crystal; space group; case; functional; remark; result
Hf-substituted GaN in the zinc blende structure, 12.5% of cation sites, charge-balanced by empty cation sites (4.17% of cation sites); -; stress-free, one quasi-random Ga40Hf6N48 cell; DFT-LDA; not checked against measurements; cell length a 4.495 Å
clean (10-10) surface of AlN; -; "Cl atom (bonded to Al, and to Al of the surface; one of 2 alike) of intact adsorbed AlCl3, coverage 1.08 per nm²"; HSE06 ΔSCF on r²SCAN+rVV10 geometries; "its lab check passed, but had no case like this; at best metastable, as a reacted form is lower"; chlorine 2p3/2 ionisation energy referred to the adsorbate-free surface's vacuum level after calibration against a single measured line 204.23 eV
In2O3(111) (bixbyite, Ia-3, fluorinated surface, 3.4 F/nm²); -; reaction In* + F* + Si(CH3)3(OCH3)(g) → In(OCH3)* + SiF(CH3)3(g) at a top In atom (originally bonded to 3 O and 3 F), 1.78 nm² cell; HSE06-D3(BJ)//r²SCAN+rVV10; not checked against measurements; ligand uptake energy (negative = exothermic) -0.52 eV
a shorted capacitor of tetragonal (P4mm) PbTiO3 (001) between RuO2-ended SrRuO3(001) electrodes; -; 17 cation planes thick, ending in PbO, cubic perovskite SrRuO3 strained to fit the film, abrupt single-domain model, with Sr in place of all the outermost cations at its top interface, polarized toward the top interface, at the interface that the polarization points toward; r²SCAN+rVV10; not checked against measurements; "areal density of O(film)–Ru(electrode) contacts 6.6 per nm²; closest O(film)···Ru(electrode) contact 2.07 Å; interatomic distance averaged over O(film)···Ru(electrode) contacts 2.07 Å; areal density of Sr(film)–O(electrode) contacts 26.6 per nm²; closest Sr(film)···O(electrode) contact 2.61 Å; interatomic distance averaged over Sr(film)···O(electrode) contacts 2.61 Å"
PdSi; Pnma; missing Si atom; RPBE; the same calculation in r2SCAN missed its lab check on diffusion in compounds; "Em (∥ a) 1.03 eV; diffusion activation energy Q along the a axis, defect formation plus migration, stoichiometric composition at 300 °C 1.77 eV; migration barrier along b 0.83 eV; b-axis diffusion activation energy, E_f + Em, stoichiometric crystal at 300 °C 1.57 eV; c-axis migration barrier 1.03 eV; c-axis diffusion activation energy Q, E_f + Em, stoichiometric composition at 300 °C 1.77 eV"
a-In–Ga–Zn–O with cation ratio In:Ga:Zn = 4:2:3; -; "In atom (bonded to 6 O; 2.77 Å from the defect) at interstitial H (charge +1; as a hydroxyl; nearest metals In at 2.7 Å, Ga at 2.7 Å, In at 2.8 Å, In at 2.8 Å and Ga at 3.2 Å)"; HSE06 on r²SCAN geometries; "such values missed their lab check, which had only other elements; a learned potential made the glass"; QCC C_Q for In-115 -217 MHz
gaseous Ga(SiH3)3; -; name: tris(silyl)gallium; ωB97X-D3(BJ); -; "distance from the gallium centre to a ligand silicon atom 2.398 Å; smallest Si–Ga–Si valence angle 119 °; largest Si–Ga–Si bond angle 122 °"
formation of the NH3⁺ fragment ion via e⁻ + Ti(NH3) → Ti + NH3⁺ + 2e⁻ in the gas phase; -; -; r²SCAN-D4//ωB97X-D3(BJ); "not checked against measurements; a ground state's spin is unsure"; thermochemical reaction threshold ΔE(0 K) 10.89 eV
regular Si-Si bond site with hydrogen added near the interface between SiO2 and a (001)-oriented Si substrate (model 2); -; 1.9 Å into the Si from interface 1; HSE; "one site in one model; shallow levels aren't counted; the passivant doesn't stay bonded at the defect; the defect moves or rebonds away from this site; includes a wider rearrangement of the stack"; "preferred charge state for a Fermi level at the Si valence-band edge 1 e; stable charge q with the Fermi energy at the bottom of the Si conduction band -1 e"
AlMo3; Pm-3n; freestanding [100]-oriented nanowire, 0.48 nm in diameter,, 6 atoms per repeat, as Al2Mo4; RPBE on rescaled r²SCAN geometries; -; N(EF) 0.679 states/(eV atom)
amorphous In-Zn oxide (In:Zn = 1:3); -; "Zn atom (neighbours O at 2.08, 2.09, 2.12, 2.12 and 2.18 Å; H at 1.89 Å; nearest metal Zn at 2.82 Å; 1.89 Å from the defect) at interstitial H (charge 0; as H on metal; nearest metals Zn at 1.9 Å, Zn at 2.2 Å, Zn at 2.7 Å, Zn at 2.7 Å and Zn at 2.9 Å)"; HSE06 on r²SCAN geometries; "a learned potential made the glass; the isotropic part lacks core polarization; this form is never the stable one in HSE06"; "isotropic ⁶⁷Zn hyperfine coupling constant -20.9 MHz; zinc-67 principal hyperfine parameter A of smallest magnitude -10.6 MHz; ⁶⁷Zn hyperfine tensor eigenvalue of second-largest magnitude -25.2 MHz; principal ⁶⁷Zn hyperfine coupling constant of largest magnitude -27.0 MHz"
amorphous Al2O3 surface bearing 7.2 OH groups per nm²; -; reaction acetone → C3H5O* + H* (as an enolate), 1.11 nm² cell; optB88-vdW//r²SCAN+rVV10; "not checked against measurements; one patch of a glass that a learned potential made; other bonds change too; the slab has a lower form"; reaction energy to the adsorbed products relative to the separated reactants (annealed surface) -0.72 eV
2H-MoS2; P63/mmc; Fe replacing Mo; r²SCAN+rVV10 with HSE06 band edges; "less sure for a partly filled d or f shell; this method missed its lab check"; "(1+/0) defect level above the top of the valence band 0.21 eV; (1+/0) defect level below the bottom of the conduction band 1.27 eV; (0/1-) defect level above the top of the valence band 0.73 eV; (0/1-) defect level below the bottom of the conduction band 0.75 eV"
Pca2₁ ZrO2 with 6.25% Si on the cation sites; -; clamped to the polar phase's (001) plane at -1% biaxial strain, in its own lowest orientation, one quasi-random Zr30Si2O64 cell; HSE06 on r²SCAN+rVV10 geometries; not checked against measurements; "top of the occupied states relative to that of the polar orthorhombic Pca2_1 film, anion-aligned 0.00 eV; conduction-band-minimum shift from the polar Pca21 film's value, anion-aligned 0.00 eV"
O vacancy with 2 added F atoms near the amorphous HfO2/amorphous In3GaZn2O8 interface; -; 0.1 Å into the amorphous HfO2 from interface 1; TASK; "one site in one model; one charge is only metastable; the glass itself may hold the carrier; the same calculation in HSE06 missed its lab check"; (+1/0) charge transition level above the a-In3GaZn2O8 VBM -0.66 eV
polar o-HfO2 with 3.12% of the cations replaced by Ba and 1.56% of the O sites left vacant as compensation; -; (111) film at -2% biaxial strain, one quasi-random Hf31BaO63 cell, uniform polarization reversal with oxygen crossing the cation planes, through Pbcm; HSE06 on r²SCAN+rVV10 geometries; not checked against measurements; ΔEsw (switching barrier) 159.1 meV per formula unit
amorphous hydrogenated silicon carbide (a-SiC:H) containing 42 at.% hydrogen (Si40C44H60 model); -; reaction Si-C + H2 → Si-H + H-C of one molecule with one Si-C bond, at one 2.1 Å bond picked for a low product, with the attacked Si bonded to 4 C, and the leaving C to 4 Si at angles of 98°, 109° and 128° to the bond; PBE0-D3(BJ) on r²SCAN+rVV10 geometries; "not checked against measurements; the glass is a bond-switching model"; encounter complex energy relative to the infinitely separated molecule and glass 0.77 eV
Si0.5Ge0.5(100), with OH on each dimer's Si and H on its Ge, on alternate sides of the row; -; recoil ejection of H from the surface, kick along the outward normal to the H atom, which has 1 H-O bond to the surface and is outermost, 1.22 nm² cell at 0 K, one trajectory after a recoil of 5.239 eV; r²SCAN molecular dynamics; -; "potential energy gained by the system at time 1.81 fs 1.77 eV; potential energy gained by the system at time 4.31 fs 3.68 eV; potential energy gained by the system at time 9.4 fs 4.39 eV; potential energy gained by the system at time 17.12 fs 4.16 eV"
gaseous CF; -; name: carbon monofluoride; PBE0-D3(BJ)//ωB97X-D3(BJ); -; adiabatic ionisation energy 9.39 eV
Si; -; complex formed by the H interstitial and Ge on a lattice site, charge +1, nearly C3v symmetry, local vibrational mode: the only one, an asymmetric Si-H-Ge stretch; HSE06 at r²SCAN's lattice; "the structure may be metastable in r2SCAN; rough, as the stretch pulls hard on its neighbours"; ω_harm (64-site cell, 1 k-point) 2116 cm^-1
initial complex formed between Pt(PF3)3 and Si2H6 in the gas phase before the oxidative-addition step that yields Pt(SiH3)2(PF3)3; -; singlet; PW6B95-D3(BJ)//ωB97X-D3(BJ); not checked against measurements; H − H(separated reactants) at 298 K -31.1 kJ mol⁻¹
Ca2LiSi3; Pnnm; r2SCAN structure, axes c < a < b; PBEsol + Boltzmann transport with a constant mean free path; not checked against measurements; "transverse orbital magnetoresistance Δρ/ρ at Bλ = 100 T nm (averaged over three axes) 1.2 %; transverse orbital magnetoresistance Δρ/ρ at Bλ = 1000 T nm (averaged over three axes) 63 %; orbital magnetoresistance with field parallel to current (average of three axes, B times mean free path = 100 T nm) 0.58 %; orbital magnetoresistance with field parallel to current (average of three axes, B times mean free path = 1000 T nm) 17 %"
NH3* dissociation to NH2* and H* on the PhEt-covered Mo(110) surface (1.7 PhEt/nm²); -; 1.75 nm² cell, PhEt: ethylbenzene; harmonic transition-state theory on rev-vdW-DF2; "this method missed its lab check on clean surfaces' barriers; the search may have missed a lower arrangement of the layer; any barrier to entering the layer is left out"; log10 γ (reaction probability per gas-phase collision with the surface, no blocking by the layer, 300 °C) -0.8
gas-phase dissociative ionization e⁻ + AlMe2(SMe) → AlMe2 + SMe⁺ + 2 e⁻; -; -; ωB97M-V//ωB97X-D3(BJ); not checked against measurements; thermochemical reaction threshold ΔE(0 K) 13.20 eV